Calculated properties

4.5×10²⁰ cm⁻³ Ga-doped SiC (polytype 3C, F-43m, C-site dopant fraction 0.926%), neutral dopants in a periodic supercell, undoped r2SCAN lattice parameters, without SOC by r2SCAN (remark: not checked against measurements) → calculated mean energy of the minority-spin Ga p level in the gap (above the valence band edge) 1.06 eV, calculated bottom of the minority-spin Ga p level in the gap (above the valence band edge) 1.01 eV, calculated top of the minority-spin Ga p level in the gap (above the valence band edge) 1.11 eV, filling of the minority-spin Ga p level in the gap 67 %, share on Ga of the minority-spin Ga p level in the gap 30 %